Simulation summary

crystal & symmetry & method & result \\
\hline
V2GeC & P63/mmc & r²SCAN & shortest V–C bond length 2.04 Å; shortest V–Ge bond length 2.60 Å \\
Sr₂MnO₃Cl & P4/nmm, #129 & r²SCAN & shortest Mn–O bond length 1.96 Å; shortest Sr–O bond length 2.45 Å; shortest Sr–Cl bond length 2.99 Å \\
Zn₃Se₂S & Cc, #9 & r²SCAN & shortest Zn–S bond length 2.34 Å; shortest Zn–Se bond length 2.44 Å \\
ThS₂Br₂ & C2/m, #12 & r2SCAN+rVV10 & shortest S–S distance 2.09 Å; shortest Th–S bond length 2.83 Å; shortest Th–Br bond length 2.93 Å \\
Zn₃(TeO₃)₂Cl₂ & C2/m, #12 & r2SCAN+rVV10 & shortest Te–O bond length 1.85 Å; shortest Zn–O bond length 1.99 Å; shortest Zn–Cl bond length 2.38 Å \\
Y₄CO & P2/m, #10 & r2SCAN+rVV10 & shortest Y–C bond length 2.44 Å; shortest Y–O bond length 2.45 Å \\
tellurohauchecornite (BiNi₉TeS₈) & - & r²SCAN & shortest Ni–S bond length 2.25 Å; shortest Ni–Te bond length 2.70 Å; shortest Bi–Ni bond length 2.71 Å \\
Ba3Sn2P4 & P21/c & r2SCAN+rVV10 & shortest Sn–P bond length 2.50 Å; shortest Ba–P bond length 3.19 Å \\
Fe2TaTe3 & P21/m & r2SCAN+rVV10 & shortest Fe–Fe distance 2.37 Å; shortest Fe–Te bond length 2.63 Å; shortest Ta–Te bond length 2.74 Å \\
MgCd₂Cl₆ & C2/m, #12 & r2SCAN+rVV10 & shortest Mg–Cl bond length 2.51 Å; shortest Cd–Cl bond length 2.62 Å \\
Mg₄NiO₅ & C2/m, #12 & r2SCAN+U & shortest Mg–O bond length 2.08 Å; shortest Ni–O bond length 2.11 Å \\
YScO3 & Ibca & r²SCAN & shortest Sc–O bond length 2.10 Å; shortest Y–O bond length 2.20 Å \\
Ca₄NiO₆ & R-3c, #167 & r2SCAN+U & shortest Ni–O bond length 1.91 Å; shortest Ca–O bond length 2.28 Å \\
tetragonal yttrium pyrogermanate & - & r²SCAN & shortest Ge–O bond length 1.74 Å; shortest Y–O bond length 2.22 Å \\
LaPdAs & P6₃/mmc, #194 & r²SCAN & shortest Pd–As bond length 2.54 Å; shortest La–Pd bond length 3.24 Å \\
scheelite-type BaMoO4 & I41/a & r²SCAN & shortest Mo–O bond length 1.77 Å; shortest Ba–O bond length 2.75 Å \\
SrSi2B2O8 & Pnma & r²SCAN & shortest B–O bond length 1.45 Å; shortest Si–O bond length 1.62 Å; shortest Sr–O bond length 2.51 Å \\
BaPdS2 & Cmcm & r2SCAN+rVV10 & shortest Pd–S bond length 2.37 Å; shortest Ba–S bond length 3.14 Å \\
Mg2Si & Pnma & r²SCAN & shortest Mg–Si bond length 2.64 Å \\
Bi₂Se & P-3m1, #164 & r2SCAN+rVV10 & shortest Bi–Se bond length 2.90 Å; shortest Bi–Bi distance 3.02 Å \\
AgCoO2 & P63/mmc & r²SCAN & shortest Co–O bond length 1.91 Å; shortest Ag–O bond length 2.12 Å \\
CeP₂O₆F₂ & P-3m1, #164 & r2SCAN+rVV10 & shortest P–O bond length 1.51 Å; shortest P–F bond length 1.55 Å; shortest Ce–O bond length 2.23 Å \\
titanite-type CaAlSiO₄F & - & r²SCAN & shortest Si–O bond length 1.63 Å; shortest Al–F bond length 1.82 Å; shortest Ca–F bond length 2.28 Å \\
SrSbTe₂F & P4/nmm, #129 & r2SCAN+rVV10 & shortest Sr–F bond length 2.52 Å; shortest Sb–Te bond length 2.75 Å \\
SrCaIrGa & R3m, #160 & r2SCAN+rVV10 & shortest Ir–Ga bond length 2.46 Å; shortest Ca–Ga bond length 3.07 Å; shortest Sr–Ir bond length 3.23 Å \\
Ba2Rh2Zn & R-3m & r2SCAN+rVV10 & shortest Rh–Zn bond length 2.60 Å; shortest Ba–Rh bond length 2.75 Å \\
Bi₃SbSe₆ & P2₁/m, #11 & r2SCAN+rVV10 & shortest Sb–Se bond length 2.63 Å; shortest Bi–Se bond length 2.74 Å \\
Sr₂NiPt & R3m, #160 & r2SCAN+rVV10 & shortest Ni–Pt bond length 2.43 Å; shortest Sr–Ni bond length 3.14 Å; shortest Sr–Pt bond length 3.14 Å \\
α-copper pyrovanadate & - & r²SCAN & shortest V–O bond length 1.66 Å; shortest Cu–O bond length 1.90 Å \\
ilmenite-type lithium niobate & R-3, #148 & r²SCAN & shortest Nb–O bond length 1.88 Å; shortest Li–O bond length 2.14 Å \\
alpha-tungsten trioxide & P4/nmm, #129 & r²SCAN & shortest W–O bond length 1.74 Å \\
lead(II) oxide & P6₃mc, #186 & r2SCAN+rVV10 & shortest Pb–O bond length 2.24 Å \\